Crystal, Space group, Case, Theory, Remark, Result
HgCu2SbS4, I-42m, -, DFT (PBEsol), -, volume 21.5 Å³ per atom
Sc6NiPt3Cu6, P-6, -, OFR2, -, computed E_gap 0.00 eV
Mg5PdIn2, I4/mmm, "biaxial ε∥ = +0.5%, (001) plane", mBEEF, -, volume 20.1 Å³ per atom
Zr3Pd4In2, P-3m1, -, DFT (r2SCAN), -, unit cell dimension a 4.652 Å; lattice constant c 8.814 Å; density ρ 9.340 g/cc; average nearest-neighbour interatomic distance 2.757 Å; minimum distance from Zr to its nearest neighbors 2.770 Å; longest Zr bond length in the first coordination shell 3.433 Å
InAl5As3Sb3, P3m1, -, SOGGA11-X, -, computed Eg^dir 2.647 eV
NiAg, Pmma, -, HISS, doubtful: the cell isn't fully relaxed, lowest optical phonon frequency at Γ (imaginary shown as negative) 73.28 cm⁻¹
Sc2AuIn8, P4/mmm, -, DFT (r2SCAN), -, volume 23.1 Å³ per atom
Co4ZnSi3, R3, -, DFT (PBEsol), -, ΔEf -0.53 eV per atom